Simulation summary

compound	space group	system	functional	energy of a vacancy of Pd with the RPA's correction [eV]
B2 MgPd	-	neutral palladium-site vacancy	r2SCAN with the RPA's correction	1.66
NiPd2	I4/mmm	neutral Pd vacancy	r2SCAN with the RPA's correction	1.83
Pd2Be	I4/mmm, no. 139	neutral palladium-site vacancy	r2SCAN with the RPA's correction	2.03